Simulation summary

We ran transition-state theory on optB88-vdW//r2SCAN+rVV10 on isopropoxodimethylaluminium adsorbed on a full inhibitor layer of butanethiol (bound by BuSH → C4H9* + S* + ½ H2; 2.7 per nm²) on W (110), bare (cell footprint 1.48 nm²) (remark: not checked against measurements; with estimated vibrations) and found that its Arrhenius activation energy of molecular desorption at 250 °C is 0.80 eV, its log10(k_des/s⁻¹) for molecular desorption at 150 °C is 10.3 and its log10(k_des/s⁻¹) for molecular desorption at 250 °C is 12.2.
When Mo(CO)6 adsorbed on a full inhibitor layer of butyltrihydroxysilane (bound by Si(nBu)(OH)3 + H* → SiC4H11O2* + H2O; 2.8 per nm²) on amorphous SiO2 with 4.1 OH per nm² (1.45 nm² cell) is calculated with transition-state theory on ωB97M-V//r2SCAN+rVV10 (remark: not checked against measurements; one patch of a glass that a learned potential made; the slab has a lower form; with estimated vibrations), the Arrhenius activation energy of molecular desorption at 250 °C is 0.61 eV, the log10(k_des/s⁻¹) for molecular desorption at 150 °C is 9.1, the log10(k_des/s⁻¹) for molecular desorption at 250 °C is 10.5 and the log10(k_des/s⁻¹) for molecular desorption at 350 °C is 11.5.
We ran transition-state theory on ωB97M-V//r2SCAN+rVV10 on (cyclopentadienyl)tris(dimethylamido)hafnium adsorbed on a full inhibitor layer of 2,2,6,6-tetramethyl-3,5-heptanedione (enol) (bound by Hthd + OH* → C11H19O2* + H2O; 1.7 per nm²), less one molecule per cell, on amorphous HfO2 surface with an OH density of 6.7 nm⁻² (cell footprint 1.19 nm²) (remark: not checked against measurements; one patch of a glass that a learned potential made; with estimated vibrations) and found that its Arrhenius activation energy of molecular desorption at 250 °C is 1.21 eV, its log10(k_des/s⁻¹) for molecular desorption at 150 °C is 4.7, its log10(k_des/s⁻¹) for molecular desorption at 250 °C is 7.5 and its log10(k_des/s⁻¹) for molecular desorption at 350 °C is 9.3.
We ran transition-state theory on r2SCAN+rVV10 on H2 adsorbed on a full inhibitor layer of ethanol (bound by EtOH → C2H5O* + ½ H2; 5.7 per nm²) on Ru (0001), bare (cell footprint 1.57 nm²) (remark: this method missed its lab check on layers' densities and losses; includes a rearrangement of the surface; the adsorbed molecule has a nearly broken bond) and found that its Arrhenius activation energy of molecular desorption at 250 °C is 0.21 eV, its log₁₀ of the Arrhenius prefactor for desorption of the intact molecule, in s⁻¹, at 250 °C is 14.9, its log10(k_des/s⁻¹) for molecular desorption at 150 °C is 12.4 and its log10(k_des/s⁻¹) for molecular desorption at 250 °C is 12.9.
We ran transition-state theory on optB88-vdW//r2SCAN+rVV10 on bis(ethylbenzene)molybdenum adsorbed on a full inhibitor layer of acetic acid (bound by AcOH + NH2* → C2H3O2* + NH3; 4.3 per nm²) on non-crystalline Si3N4 with 4.3 surface NH2 and 4.3 surface NH per square nanometer (cell footprint 1.16 nm²) (remark: not checked against measurements; crowded by its periodic images; one patch of a glass that a learned potential made; the slab has a lower form; with estimated vibrations) and found that its Arrhenius activation energy of molecular desorption at 250 °C is 1.12 eV, its log10(k_des/s⁻¹) for molecular desorption at 150 °C is 5.1, its log10(k_des/s⁻¹) for molecular desorption at 250 °C is 7.7 and its log10(k_des/s⁻¹) for molecular desorption at 350 °C is 9.4.
When MoF6 adsorbed on a full inhibitor layer of aniline (bound by aniline → C6H6N* + ½ H2; 4.5 per nm²), less one molecule per cell, on pristine TiN(100) (cell footprint 1.78 nm²) is calculated with transition-state theory on optB88-vdW//r2SCAN+rVV10 (remark: not checked against measurements; it binds more strongly between the inhibitors; the adsorbed precursor is ionized, so this holds only at about one per cell; with estimated vibrations), the Arrhenius activation energy of molecular desorption at 400 °C is 1.21 eV, the log10(k_des/s⁻¹) for molecular desorption at 250 °C is 3.6, the log10(k_des/s⁻¹) for molecular desorption at 400 °C is 6.2 and the log10(k_des/s⁻¹) for molecular desorption at 550 °C is 7.9.
We ran transition-state theory on r2SCAN+rVV10 on Mo(CO)6 adsorbed on a full inhibitor layer of butylphosphonic acid (bound by BuPO3H2 + OH* → PC4H10O3* + H2O; 5.4 per nm²) on amorphous Al2O3 with 7.2 OH per nm² (1.11 nm² cell) (remark: not checked against measurements; one patch of a glass that a learned potential made; the reference layer relaxed to a lower form; the slab has a lower form; with estimated vibrations) and found that its Arrhenius activation energy of molecular desorption at 250 °C is 0.36 eV, its log₁₀ of the Arrhenius prefactor for desorption of the intact molecule, in s⁻¹, at 250 °C is 16.4, its log10(k_des/s⁻¹) for molecular desorption at 150 °C is 12.1 and its log10(k_des/s⁻¹) for molecular desorption at 250 °C is 13.0.